Computed values

r2SCAN with semicore states gives a Zn atom (bonded to 4 O at 1.95 to 2.05 Å) in amorphous In-Ga-Zn oxide (In:Ga:Zn = 1:1:2) (defect-free, quenched sample 7) (remark: such values missed their lab check; a learned potential made the glass) a C_Q(⁶⁷Zn) of 22.5 MHz. rev-vdW-DF2 predicts that Al(C₂H₅)₃* ⟶ Al(C₂H₅)₂* + C₂H₅* on Al/Sc-terminated Al₃Sc(111) with an I areal density of 5.2 atoms per nm² (1.16 nm² cell) (remark: this method missed its lab check on clean surfaces' barriers; the saddle has no imaginary mode on a rigid slab; it binds differently on the clean surface) has a transition-state destabilization relative to the clean surface, both energies referenced to the gas (positive = less stable) of 0.96 eV. rev-vdW-DF2 gives the reaction H2O* → OH* + H* on Mo(110) precovered with 3.6 PF3 per nm² (1.12 nm² cell) (remark: this method missed its lab check on clean surfaces' barriers) an activation barrier relative to the adsorbed reactant of 0.49 eV, a reverse reaction barrier with respect to separately adsorbed products of 1.72 eV and a transition-state destabilization relative to the clean surface, both energies referenced to the gas (positive = less stable) of -0.24 eV. r2SCAN gives 3C-SiC (F-43m) with Pb on 3.12% of the C sites (1.5×10²¹ cm⁻³) (periodic array of neutral dopants, at the undoped r2SCAN lattice, no spin-orbit coupling) (remark: not checked against measurements) a host-band free-carrier density normalised to the dopant density of 0.00. r2SCAN predicts that a free-standing 2.08 nm thick (0001) film of Pt2Al3 [P-3m1] (20 atomic layers, both faces Al-terminated and cut 0.97 Å above the next Pt layer, 300 K, current along [11-20]) (remark: not checked against measurements) has a ballistic Landauer conductance per width of 12.7 G₀/nm, a Sharvin conductance per unit cross section G_Sh/A of 0.473 ×10¹⁵ S/m², a ballistic conductance per unit area relative to bulk of 0.977 and a relative conductivity σ/σ_bulk (constant-τ approximation, same τ for both) of 0.933. LDA gives a bilayer of MoSiGeN4 (N-Si-N-Mo-N-Ge-N from the bottom) on WSi2N4 in AbBcBbA BaAcAaB stacking (sites lettered from the bottom, anions in capitals, strained to a common lattice) (remark: not checked against measurements) an interlayer separation measured between the facing planes of atoms of 2.828 Å, a ΔV (top vacuum − bottom vacuum) of -563.6 mV, an interlayer shear phonon frequency with the layers treated as rigid of 23.4 cm^-1 and a rigid-layer breathing mode frequency of 28.3 cm^-1. PBEsol on HSE06 geometries gives Al at the Si position paired with Be at the Si position in 4H-SiC (4H polytype, charge 0, spin 1/2, on the hexagonal site of Si and the quasi-cubic site of Si, about Cs symmetry, nucleus: Al with 4 C at 1.95 to 2.08 Å, part of the defect, 4.46 Å from the atom with the most spin) (remark: the ground state is unsure; a mean over unlike nuclei or directions; may be spin-contaminated; the isotropic part lacks core polarization) an isotropic ²⁷Al HFCC of -0.41 MHz and a b(²⁷Al) = (A_∥ − A_iso)/2 of 0.10 MHz. r2SCAN gives Zn at the B position in BN [F4̄3m] (net spin 2 μB at charge +1 and 1 μB at charge 0) (remark: one charge would lose its carrier to a band; depends on the cell's size) a mass-weighted atomic displacement between the relaxed +1 and 0 charge states of 0.33 amu^½ Å and a max. atomic displacement, +1/0 of 0.03 Å.